{"formula": "a-HfO₂ slab with 6.7 surface OH per nm²", "case": "reaction O-H* + HfCp(OMe)3 → O-Hf(OMe)3* + CpH (HfCp(OMe)3 = (cyclopentadienyl)trimethoxohafnium) at a full inhibitor layer of aniline (bound by aniline + OH* → C6H6N* + H2O; 4.2 per nm²), less one molecule per cell,, lateral cell area 1.19 nm², under 10 Pa of gas", "xc": "transition-state theory on ωB97M-V//r2SCAN+rVV10", "remark": "not checked against measurements; a higher saddle may lie on the way; one patch of a glass that a learned potential made; the top may be a constrained point on the way into the layer; with estimated vibrations", "common logarithm of the forward reaction rate coefficient (per second, from the adsorbed state) at 250 °C": -0.2}